Computed values

1. Mn3TeO6 (R-3), (0001) in-plane biaxial strain of +2%, no out-of-plane cell relaxation: DFT-PBE (remark: not the ground state) net magnetization 1.5 μ_B/atom
2. D03 Fe3Al: DFT-PBE net magnetization 1.5 μ_B/atom [measured: saturation moment per atom 1.3 μB]
3. WVO4 (Immm): rSCAN net magnetization 0.0 μ_B/atom
4. FeNi3 (Cmmm): DFT-PBE net magnetization 1.1 μ_B/atom [measured: FeNi3 (Cu3Au type, Pm-3m): saturation moment per atom 1.2 μB (ordered, approximate)]
5. Co7Zn5BC2 (Pmma): DFT-PBE net magnetization 0.0 μ_B/atom
6. Cd3MnFeO5 (Cm): DFT-r2SCAN net magnetization 0.0 μ_B/atom
7. corundum-type V2O3 (R-3c), ferromagnetic: DFT-PBE net magnetization 0.5 μ_B/atom
8. PdNi2 (P6_3/mmc): DFT-PBE net magnetization 0.6 μ_B/atom
9. NiCrO4 (Cmcm): PBEsol+U net magnetization 0.3 μ_B/atom
10. kagome LuMn6Sn6 (P6/mmm): DFT (LDA) net magnetization 0.9 μ_B/atom
11. Mn4N (Pm-3m): DFT-PBEsol (remark: doubtful) net magnetization 0.3 μ_B/atom [measured: saturation moment per atom 0.234 μB (4.2 K, ferromagnetic component, neutron diffraction)]
12. rutile NiF2 (P42/mnm), +1.6% biaxial strain in the (001) plane: DFT-r2SCAN net magnetization 0.0 μ_B/atom